crystal & system & theory & remark & result \\
\hline
gaseous Ti(O)H & name: hydridooxotitanium & ωB97M-V//ωB97X-D3(BJ) & not checked against measurements; unsure, as CCSD(T) disagrees & IE_v 8.22 eV \\
gaseous RuFCl3 & name: trichlorofluororuthenium & CCSD(T)//ωB97X-D3(BJ) & not checked against measurements; a ground state's spin is unsure & IE_v 9.89 eV; first adiabatic ionization energy 9.87 eV; vertical electron affinity 2.88 eV; adiabatic electron affinity 4.46 eV \\
gaseous CoCl2(OH2) & name: aquadichlorocobalt & ωB97M-V//ωB97X-D3(BJ) & not checked against measurements & IE_v 10.03 eV; first adiabatic ionization energy 9.60 eV; vertical electron affinity 1.55 eV; electron affinity (adiabatic, anion in loosely held pieces) 2.18 eV; anion VDE (anion is a weakly bound complex of fragments) 3.15 eV \\
gaseous MoOCl2 & name: dichlorooxomolybdenum & ωB97M-V//ωB97X-D3(BJ) & not checked against measurements & IE_v 9.66 eV; first adiabatic ionization energy 9.34 eV; vertical electron affinity 2.08 eV; adiabatic electron affinity 2.21 eV; anion VDE 2.28 eV \\